PBEsol run on diamond-cubic Ge (space group Fd-3m), interstitial Na, charge +1 (remark: the host's gap nearly or wholly closes in this functional) finished: stretching force constant between Na and Ge (the 4 nearest Ge) = 3.5 eV/Å², stretching force constant between Na and Ge (the 5th to 10th nearest Ge) = 1.5 eV/Å²